When antiperovskite Ni3GaN is calculated with LDA, the density of states N(E) averaged over approximately EF ± 0.2 eV is 0.361 states/eV per atom.